First-principles data

GeSnSSe (R3m), +2% (0001) biaxial strain / PBEsol / lattice constant a 4.056 Å / lattice constant c 19.45 Å / density 5.438 g/cm³ / mean distance to the nearest neighbour 2.756 Å / shortest distance from Ge to its first shell of neighbours 2.735 Å / longest distance from Ge to its first shell of neighbours 2.842 Å
TaVMoO8 (Cm) / PET-OMat-S (machine-learned potential) (remark: without LO-TO splitting) / highest zone-center phonon frequency 919 cm-1
W4SSe6Te (Cm), (100) biaxial strain, ε∥ = -2.25%, ε⊥ = 0 / rev-vdW-DF2 / hole mass (harmonic mean over directions) 1.195 m_e / energy relative to the unstrained cell 15.83 meV/atom / mean in-plane stress, positive in tension -5.550 GPa
ScInSn2Al2O8 (Pm), at 3 gigapascals / r²SCAN (remark: doubtful) / mean electron effective mass 0.70 m_e
SbVF8 (C2/m) / PBE (remark: doubtful) / density of states within about 0.2 eV of the Fermi level 0.109 states/eV per atom / spin polarisation near the Fermi level 5.82 %
tetragonal perovskite SRO (I4/mcm), -0.8% (100) biaxial strain / PBEsol / theoretical band gap 0.00 eV; vs measured: unstrained SrRuO3 (Pnma): band gap = 0 eV (a metal, no gap)
TiGeO4 (Cmmm) / PBE+U / volume 10.3 Å³/atom
Sc2Cr5C4 (Pbam) / PBE / volume 9.9 Å³/atom
Co4B3 (C2/c) / MACE-MPA-0 (machine-learned potential) / lowest optical phonon at the zone centre (negative if imaginary) 99.15 cm⁻¹
Li2HOI (Pnma), +1.8% [100]/[010] shear strain / PBE / energy relative to the unstrained cell 0.122 meV/atom / shear stress 0.102 GPa
CdHgS2 (R3m) / BLYP / volume 28.2 Å³/atom
TaNb6P7 (R-3m) / PBE / volume 16.3 Å³/atom